First-principles data

orthorhombic CrO$_8$Sn$_2$Ti (Immm) | PBEsol | frequency of the lowest Γ-point optical mode (negative values denote imaginary frequencies): 60.81 1/cm
Lu (P63/mmc), +2% biaxial strain in the (11-20) plane | PET-OMat-S (machine-learned potential) | frequency of the lowest Γ-point optical mode (negative values denote imaginary frequencies): 64.58 1/cm
trigonal Ge$_3$Pb$_4$Si (P3m1), using the Sn$_4$SiGe$_3$ cell parameters | HSE06 | frequency of the lowest Γ-point optical mode (negative values denote imaginary frequencies): 20.15 1/cm
HgGa4P4S (R3m) | r²SCAN | frequency of the lowest Γ-point optical mode (negative values denote imaginary frequencies): 28.36 1/cm
ReO3-type CaF$_6$Zr, +2.4% (001) biaxial strain | PBEsol | frequency of the lowest Γ-point optical mode (negative values denote imaginary frequencies): 56.91 1/cm | ε$_∞$ (isotropic average): 1.957 | direction-averaged n(0): 1.399 | birefringence Δn (n$_e$ − n$_o$): 0.001
rhombohedral GaN (R3m), -0.8% (0001) biaxial strain | PBEsol | frequency of the lowest Γ-point optical mode (negative values denote imaginary frequencies): 86.49 1/cm | ε$_∞$ (isotropic average): 5.913 | direction-averaged n(0): 2.432 | birefringence Δn (n$_e$ − n$_o$): 0.032 [lab value: unstrained GaN (wurtzite, P63mc): electronic permittivity 5.35 (high-frequency), refractive index 2.35 (at 1000 nm)]
tetragonal AlLa$_2$NSr (P4/mmm) | MACE-MPA-0 (machine-learned potential) | frequency of the lowest Γ-point optical mode (negative values denote imaginary frequencies): 43.11 1/cm
rhombohedral Pb$_3$S$_4$SeSn$_2$ (R3m) | r²SCAN | frequency of the lowest Γ-point optical mode (negative values denote imaginary frequencies): -51.17 1/cm
monoclinic NiSn (P2$_1$/m), using the CuSn cell parameters | r²SCAN | frequency of the lowest Γ-point optical mode (negative values denote imaginary frequencies): 55.85 1/cm
Ta2Nb2AsN3 (Pmm2), +1.6% biaxial strain in the (001) plane, other dimensions held | MACE-MPA-0 (machine-learned potential) (remark: doubtful: it relaxed to a cell whose proportions differ from the given one's by over 8%) | frequency of the lowest Γ-point optical mode (negative values denote imaginary frequencies): 49.65 1/cm
rhombohedral NiO$_3$Zr (R-3), +1.5% biaxial strain in (10-10), no Poisson relaxation | HSE06 | frequency of the lowest Γ-point optical mode (negative values denote imaginary frequencies): 158.3 1/cm
rhombohedral BaCa$_2$O$_6$Se (R-3), +1% (0001) biaxial strain | r²SCAN | frequency of the lowest Γ-point optical mode (negative values denote imaginary frequencies): 89.29 1/cm | ε$_∞$ (isotropic average): 3.555 | direction-averaged n(0): 1.885 | birefringence Δn (n$_e$ − n$_o$): -0.015
trigonal Al$_3$InP$_4$ (P3m1) | HSE06 | frequency of the lowest Γ-point optical mode (negative values denote imaginary frequencies): 61.72 1/cm
tetragonal CdSe$_2$Zn (P4/mmm) | BEEF-vdW | frequency of the lowest Γ-point optical mode (negative values denote imaginary frequencies): -72.08 1/cm
tetragonal Mo$_2$Nb (P4/mmm) | PET-OMat-S (machine-learned potential) | frequency of the lowest Γ-point optical mode (negative values denote imaginary frequencies): 92.24 1/cm
SrAl2S4 (I422), +0.8% biaxial strain in the (110) plane | PBEsol | frequency of the lowest Γ-point optical mode (negative values denote imaginary frequencies): 61.88 1/cm | ε$_∞$ (isotropic average): 4.829 | direction-averaged n(0): 2.198
tetragonal C$_4$GePb$_5$ (I-4m2), +0.5% (001) biaxial strain | PBEsol | frequency of the lowest Γ-point optical mode (negative values denote imaginary frequencies): 28.46 1/cm
MgSn2 (R-3m) | vdW-DF2 | frequency of the lowest Γ-point optical mode (negative values denote imaginary frequencies): 100.3 1/cm
orthorhombic Au$_2$BaSe$_4$Si (I222) | r²SCAN | frequency of the lowest Γ-point optical mode (negative values denote imaginary frequencies): 28.22 1/cm | lattice thermal conductivity at 300 K, averaged over x, y and z: 0.856 W m⁻¹ K⁻¹ | average κ$_L$ at 300 K (isotopically pure): 0.867 W m⁻¹ K⁻¹
orthorhombic O$_7$Sn$_2$Sr$_3$ (Cmmm) | rigid-ion Morse (force field) | frequency of the lowest Γ-point optical mode (negative values denote imaginary frequencies): -34.48 1/cm
YPdAs (P-6m2) | PET-OMat-S (machine-learned potential) | frequency of the lowest Γ-point optical mode (negative values denote imaginary frequencies): 47.75 1/cm
TlCu3O2 (P2) | PET-MAD-S 1.6 (machine-learned potential) | frequency of the lowest Γ-point optical mode (negative values denote imaginary frequencies): 23.96 1/cm
D03 Fe$_3$Ge, +1% (110) biaxial strain | r²SCAN | frequency of the lowest Γ-point optical mode (negative values denote imaginary frequencies): 182.5 1/cm
monoclinic Fe$_2$Nb$_9$Ru (C2/m), -1% (001) biaxial strain | r²SCAN | frequency of the lowest Γ-point optical mode (negative values denote imaginary frequencies): 103.0 1/cm